HSE06 on r²SCAN geometries gives an O atom (bonded to 3 Ga at 1.83 to 1.95 Å) in a-InGaZnO$_4$ (low density, 5.24 g/cc) (defect-free, quenched sample 1) (remark: such values missed their lab check; a learned potential made the glass) a ¹⁷O quadrupolar coupling constant C_Q of 4.33 MHz.